Simulation summary

r2SCAN+rVV10 predicts that Ru(0001) on LiTaO3(11−20) (lithium niobate structure) has an interfacial separation of 1.66 angstrom.
r2SCAN+rVV10 predicts that the tetragonal LaCuOSe (101)/α-CdP₂ (100) interface has an ideal work of separation of 0.707 J/m^2, a shortest nearest-neighbor distance across the interface of 2.23 angstrom and an interface dipole barrier of -1.31 eV.
r2SCAN with hybrid band edges predicts that the 4H-SiC/a-Si₀.₈La₀.₂O₁.₉ interface (remark: a learned potential made the glass) has a valence band discontinuity (hole barrier) of 2.59 eV.
r2SCAN+rVV10 gives the body-centered tetragonal In (101)/tetragonal V₃B₂ (110) interface, coincidence cell 4 an ideal work of separation of 3.01 J/m^2, a shortest nearest-neighbor distance across the interface of 2.72 angstrom and a ΔΦ (In relative to V₃B₂) of -0.959 eV.
HSE06 + spin-orbit coupling gives the AlₓGa₁₋ₓAs (x = 0.75)/In₀.₁₂₅Al₀.₆₈₇₅Ga₀.₁₈₇₅As interface on a (001) GaAs substrate a conduction band offset of In₀.₁₂₅Al₀.₆₈₇₅Ga₀.₁₈₇₅As with respect to Al₀.₇₅Ga₀.₂₅As of -0.0111 eV, a valence band offset of Al₀.₇₅Ga₀.₂₅As with respect to In₀.₁₂₅Al₀.₆₈₇₅Ga₀.₁₈₇₅As of -0.0798 eV, a theoretical Eg(Al₀.₇₅Ga₀.₂₅As) of 1.96 eV and a theoretical Eg(In₀.₁₂₅Al₀.₆₈₇₅Ga₀.₁₈₇₅As) of 1.87 eV.
r2SCAN meta-GGA predicts that a (111̄)-oriented surface of Ti₃SnO₈ (titanium tin oxide) in P2 has a surface energy of 1.18 J/m^2.
r2SCAN+rVV10 with HSE06 band edges predicts that trigonal BaZnO₂ (101̄0) with a hexagonal Ru (101̄0) overlayer (remark: this method failed a lab check: a barrier's change between two metals on one substrate) has an electron injection barrier of 1.53 eV and a hole injection barrier of 2.45 eV.
r2SCAN+rVV10 with HSE06 band edges gives SiO₂ (110) (I4̄2d) with a cubic LuMg (110) overlayer (remark: this method failed a lab check: a barrier's change between two metals on one substrate) an electron injection barrier of 2.36 eV and a hole injection barrier of 5.47 eV.